ordered InSe<sub>0.75</sub>S<sub>0.25</sub>, 2D slab by r²SCAN => theoretical band gap 2.0 eV
rhombohedral Pb<sub>2</sub>SiC (R3m) by optB88-vdW => theoretical band gap 0.0 eV
monoclinic PtPdGeSi (P2<sub>1</sub>/m), (100) plane strained biaxially by -0.5% by optB88-vdW => theoretical band gap 0.0 eV
trigonal ordered ZnSe<sub>0.5</sub>Te<sub>0.5</sub> (P3m1), at 8 GPa by HSE06@PBE => theoretical band gap 1.6 eV; vs observed: ZnSe0.5Te0.5 (alloy, F-43m) at ambient pressure: band gap 2.3 eV